First-principles data

With PBE, we obtain for In3GaP3Sb (Pmm2) (remark: doubtful: it includes the strain energy of another functional's geometry) a formation energy per atom of -0.16 eV/atom.
With SevenNet-l3i5 (machine-learned potential), we obtain for L12 Fe3Pd a formation energy per atom of -0.02 eV/atom.
Calculations on CdZn3Se4 (Amm2) with MACE-MPA-0 (machine-learned potential) yield a formation energy per atom of -0.69 eV/atom.
With r2SCAN, we obtain for CoNiCuAl3 (Cmcm) a formation energy per atom of -0.29 eV/atom.
With r2SCAN, we obtain for ScHfCu2 (Pm) (remark: doubtful: it includes the strain energy of another functional's geometry) a formation energy per atom of -0.19 eV/atom.
Calculations on CuZnO2 (P3m1) with PBEsol yield a formation energy per atom of -0.96 eV/atom.
With PET-OMAD-S (machine-learned potential), we obtain for PbSnMgS3 (I4mm) a formation energy per atom of -0.78 eV/atom.
With PET-MAD-S 1.6 (machine-learned potential), we obtain for In3AlP2As2 (Cm) a formation energy per atom of -0.44 eV/atom.
Calculations on V4Ag5 (I4/mmm) with PET-MAD-S 1.6 (machine-learned potential) yield a formation energy per atom of 0.23 eV/atom.
Calculations on Ca2Zn3Si (R-3m) with PET-OMAD-S (machine-learned potential) yield a formation energy per atom of -0.31 eV/atom.
With MS2, we obtain for BiBa2NbO6 (P4/mmm) (remark: doubtful: it includes the strain energy of another functional's geometry) a formation energy per atom of -2.51 eV/atom.
With r2SCAN, we obtain for Cs2PbSnCl6 (P4/mmm) (remark: doubtful: it includes the strain energy of another functional's geometry) a formation energy per atom of -1.69 eV/atom.
Calculations on GeSnPSb (R3m) with PET-MAD-S 1.6 (machine-learned potential) (remark: doubtful: it includes the strain energy of another functional's geometry) yield a formation energy per atom of 0.22 eV/atom.
With LDA, we obtain for Ge2Ga2O5 (P-3m1) (remark: doubtful: it includes the strain energy of another functional's geometry) a formation energy per atom of -1.53 eV/atom.
With PBEsol, we obtain for As2TaNbO8 (Pm) a formation energy per atom of -1.97 eV/atom.
Calculations on PtCu4 (R-3m) with MS2 (remark: doubtful: it includes the strain energy of another functional's geometry) yield a formation energy per atom of -0.04 eV/atom.